DFT results

RPBE + transition-state theory with r²SCAN vibrations predicts that the Mo vacancy at the Si-terminated C11b MoSi2(112) surface (outermost atoms shifted to the lowest-energy configuration found without enlarging the as-cut cell) (remark: the same calculation in r2SCAN missed its lab check on pure metals' adatoms; its lowest form is Si vacancy plus Mo vacancy plus Si adatom; a lower path may exist; a lower form of the defect may exist; may depend on the cell's size; this form of the face wouldn't be stable in equilibrium; may not be converged with the cell's size) has a log10 of the surface mass-transport diffusivity δD (cm³/s) at 100 °C across [11-1], stoichiometric crystal of -76.5, a log10 of the surface mass-transport diffusivity δD (cm³/s) at 300 °C across [11-1], stoichiometric crystal of -52.3 and a log10 of the surface mass-transport diffusivity δD (cm³/s) at 400 °C across [11-1], stoichiometric crystal of -45.6.